Hf2N2O (C2/c), (001) surface, 9.6 Å film by r2SCAN → mean distance to the nearest neighbour 2.026 Å, distance between the film's outermost nuclei 8.351 Å, shortest distance between two atoms 1.937 Å
Co2 Ni2 Pt1(11-20) surface (R3m), film thickness 5.1 Å by PBEsol → mean distance to the nearest neighbour 2.366 Å, distance between the film's outermost nuclei 4.106 Å, shortest distance between two atoms 2.301 Å
Mg2Zn3S3Se2 (R3m), (11-20) surface, 5.9 Å film by PBEsol → mean distance to the nearest neighbour 2.344 Å, distance between the film's outermost nuclei 4.584 Å, shortest distance between two atoms 2.235 Å
ordered Zr<sub>0.5</sub>Ti<sub>0.5</sub>O<sub>2</sub>, (100)-oriented slab, about 8 Å thick, with selenium in place of the outermost oxygen by PBE → mean distance to the nearest neighbour 1.970 Å, height between the outermost atoms 9.199 Å, distance from a replaced site to the nearest atom of the rest of the film 2.587 Å
Co1 Ni2 Si6(10-10) surface (P-3m1), film thickness 6.6 Å by PBEsol → mean distance to the nearest neighbour 2.275 Å, distance between the film's outermost nuclei 5.373 Å, shortest distance between two atoms 2.235 Å
ordered CdS<sub>0.5</sub>Se<sub>0.5</sub>(10-10) surface (P6<sub>3</sub>mc), film thickness 3.7 Å by r2SCAN → mean distance to the nearest neighbour 2.491 Å, distance between the film's outermost nuclei 2.868 Å, shortest distance between two atoms 2.455 Å
chromium diboride, (11-20)-oriented slab, about 7 Å thick, with tungsten in place of the outermost chromium by PBEsol → mean distance to the nearest neighbour 1.863 Å, height between the outermost atoms 6.184 Å, distance from a replaced site to the nearest atom of the rest of the film 2.209 Å
In1 Na1 Se2(11-20) surface (R-3m), film thickness 6.0 Å by PBEsol → mean distance to the nearest neighbour 2.686 Å, distance between the film's outermost nuclei 4.276 Å, shortest distance between two atoms 2.527 Å